First-principles data

PBEsol predicts that trigonal Cd4Zn2S3Se3 (P3m1) (shear strain of +4.5% between the [11-20] and [0001] directions) has an orientationally averaged effective hole mass (harmonic average) of 0.385 m₀, an E_strain of 2.559 meV/atom and a shear stress σ_s of 0.738 GPa.